Simulation summary

Within LAK, Ta2NiSe7 (tantalum nickel selenide) in No. 12 (r²SCAN geometry, b < a < c setting) (remark: without dispersion, so weakly bound layers or chains may lie too far apart; its Fermi surface is small, so slight doping could change this greatly) is found to have a ⟨v_F⟩ of 2.71 ×10⁵ m/s.